{"compound": "Sc5RhPd4", "space_group": "P4/mmm", "system": "+2% biaxial strain in the (100) plane", "method": "r2SCAN-L", "density of states within about 0.2 eV of the Fermi level [states/eV per atom]": 0.651}
{"compound": "hexagonal ZrO", "system": "+1.5% biaxial (0001) strain at constant perpendicular cell length", "method": "BLYP", "density of states within about 0.2 eV of the Fermi level [states/eV per atom]": 0.080, "energy relative to the unstrained cell [meV/atom]": 7.463, "mean in-plane stress, positive in tension [GPa]": 5.613}
{"compound": "B5P2NSb2", "space_group": "R3m, No. 160", "method": "DFT-HSE06", "density of states within about 0.2 eV of the Fermi level [states/eV per atom]": 0.044}
{"compound": "Pd2Te3", "space_group": "R-3, No. 148", "method": "MS-PBEl", "density of states within about 0.2 eV of the Fermi level [states/eV per atom]": 0.474}